1. TaGaCdO5 in C2/c, no. 15: r2SCAN shifted to the HSE06 gap refractive index at long wavelengths 2.02, electronic permittivity 4.07, refractive index at 589 nm 2.07, birefringence at long wavelengths 0.055, birefringence at 589 nm 0.060, Abbe number 30
2. NiSr4Sb3O12 in Im-3m, no. 229: DFT-HSE06 sizes of the largest moments within atomic spheres (Ni) 1.71 μB
3. Nb4InC3 in P63/mmc: DFT-r2SCAN states at the Fermi level per eV per atom of its element (Nb 4d) 0.46, states at the Fermi level per eV per atom of its element (In 5s) 0.027, states at the Fermi level per eV per atom of its element (In 5p) 0.12, states at the Fermi level per eV per atom of its element (C 2p) 0.064
4. Ba3Ti2O7 in I4/mmm: DFT-r2SCAN gap slope with pressure 15.4 meV/GPa, calculated gap slope with log volume -1.99 eV, calculated least direct gap slope with log volume -1.03 eV, hydrostatic bulk modulus 129 GPa
5. In2CrZr6 in P-62m, no. 189: DFT-r2SCAN largest spin moment within a sphere 2.76 μB
6. C8H6AgNO2 in P2_1/c, no. 14: r2SCAN+rVV10 distance to the next valence band 0.00 eV
7. C5H5O2N3 in P2_1/m, no. 11: r2SCAN + spin-orbit coupling r2SCAN gap with the coupling 4.21 eV
8. Eu2YbCoC4 in C2/m: DFT-r2SCAN field gradient Vzz (Eu) -9.07 ×10²¹ V/m², field gradient's asymmetry (Eu) 0.76, quadrupole coupling size (Eu) 198 MHz, highest NQR line (Eu) 54.5 MHz, field gradient Vzz (Co) -12.5 ×10²¹ V/m², field gradient's asymmetry (Co) 0.55
9. AlCu2Sr in P6_3/mmc, no. 194: DFT-r2SCAN interband ε2 (0.5 eV) 45, interband ε2 (0.75 eV) 17, interband ε2 (1 eV) 12, interband ε2 (1.25 eV) 15, interband ε2 (1.5 eV) 9.8, interband ε2 (2 eV) 7.8
10. Ir2NiY2 in Immm, no. 71: DFT-r2SCAN resistivity times mean free path along worst axis 27.9 ×10⁻¹⁶ Ω m²
11. VBa2OF6 in Cc, no. 9: r2SCAN+U bulk over shear modulus 2.10, longitudinal sound speed 4.55 km/s, transverse sound speed 2.46 km/s, mean sound speed 2.74 km/s, Debye temperature 329 K, minimum lattice thermal conductivity 0.86 W/(m K)
12. BaAgGe2 in Cmcm: DFT-r2SCAN electrons per atom (filled shells, Ba 5p) 6.0, band centre from the Fermi level (filled shells, Ba 5p) -14.02 eV, electrons per atom (filled shells, Ag 4d) 9.8, band centre from the Fermi level (filled shells, Ag 4d) -5.40 eV, electrons per atom (filled shells, Ge 4s) 1.6, band centre from the Fermi level (filled shells, Ge 4s) -8.47 eV
13. RhSc3Y in Pmmn, no. 59: DFT-r2SCAN energy of formation -0.35 eV per atom
14. PtAsP in P213: DFT-HSE06 calculated band gap 1.12 eV
15. IrCuBaO6 in C2, no. 5: DFT-r2SCAN bulk modulus 81 GPa
16. Ga5RhLa2 in Cmcm, no. 63: DFT-r2SCAN electrons per atom (filled shells, La 5d) 2.1, band centre from the Fermi level (filled shells, La 5d) -2.67 eV, electrons per atom (filled shells, La 4f) 0.2, band centre from the Fermi level (filled shells, La 4f) -1.62 eV, electrons per atom (filled shells, Rh 4d) 8.4, band centre from the Fermi level (filled shells, Rh 4d) -2.26 eV